compound  case  method  remark  result
H interstitial near the interface of pseudomorphic In0.5Ga0.5P with GaAs(001)  5.3 Å into In0.5Ga0.5P from interface 1, bonded to 1 P in charge state +1 and to 1 Ga in charge state -1  HSE06 hybrid DFT  one site in one model; a metastable level; its depth differs with its charge; this method missed its lab check; includes rebonding  position of the vertical 0 → -1 level above the top of the valence band of GaAs 1.47 eV; Franck-Condon relaxation energy in charge state -1 after the vertical transition from 0 0.92 eV; mass-weighted structural difference between the equilibrium geometries in charge states 0 and -1 7.0 amu^½ Å
Ga vacancy (V_Ga) near the Al2O3/Ga-terminated GaAs(001) interface  interface 1 (Al2O3 on the upper cation-terminated (001) face of GaAs), 6.1 Å into GaAs, bonded to 4 As  HSE06 hybrid DFT  one site in one model; a metastable level; the defect moves or rebonds away from this site; not converged with the cell's size; this method missed its lab check  position of the vertical 0 → +1 level above the top of the valence band of GaAs 0.50 eV; Franck-Condon relaxation energy in charge state +1 after the vertical transition from 0 0.44 eV; mass-weighted structural difference between the equilibrium geometries in charge states +1 and 0 5.0 amu^½ Å
As vacancy near the pseudomorphic Al0.25Ga0.75As/GaAs(001) interface  2.1 angstroms inside the Al0.25Ga0.75As from interface 1, at a site with 1 Al and 3 Ga bonds  HSE06 hybrid DFT  one site in one model; one charge is only metastable; this method missed its lab check  position of the vertical +2 → +1 level above the top of the valence band of GaAs 0.39 eV; Franck-Condon relaxation energy in charge state +1 after the vertical transition from +2 0.69 eV; mass-weighted structural difference between the equilibrium geometries in charge states +2 and +1 10.3 amu^½ Å